Calculated properties

- Zn3MnS4 (P3m1): DFT (r2SCAN) magnetization M 0.0 μ_B/atom
- Ti$_{2}$Mo$_{3}$ (#166): DFT (r2SCAN) magnetization M 0.0 μ_B/atom
- PdSnSe2 (Imma): r2SCAN+rVV10 magnetization M 0.0 μ_B/atom
- Sc8C2N3 (C2/m): DFT-PBEsol magnetization M 0.0 μ_B/atom
- Pt$_{2}$Te$_{3}$ (#166): rev-vdW-DF2 magnetization M 0.0 μ_B/atom
- Bi2(SO4)3 (C2/c): DFT (r2SCAN) magnetization M 0.0 μ_B/atom
- antiperovskite Co$_{3}$ZnN: DFT (r2SCAN) magnetization M 0.7 μ_B/atom
- SrAsBr (#129): r2SCAN+rVV10 magnetization M 0.0 μ_B/atom